Calculated properties

compound	space group	method	result
Al2WTi2	C2/m	LDA	DOS near E_F (about ±0.2 eV) 0.717 states/eV per atom
In3B3As4Sb2	P3m1	r2SCAN	power reflection coefficient at 589 nm 35.24 %; 589 nm refractive index 3.683; 589 nm extinction coefficient 0.904; 193 nm refractive index 1.186; 193 nm extinction coefficient 2.623